HSE06 on r2SCAN geometries gives an In atom (bonded to 5 O; 3.86 Å from the defect) at interstitial H (charge -1; as H on metal; nearest metals Zn at 1.7 Å, In at 1.9 Å, Zn at 2.7 Å, In at 2.9 Å and Ga at 3.3 Å) in InGaZnO₄ with an amorphous structure (remark: such values missed their lab check, which had only other elements; a learned potential made the glass; usually not the lowest form at this charge; includes a lasting rearrangement of the glass) a nuclear quadrupole interaction constant C_Q(¹¹⁵In) of -102 MHz.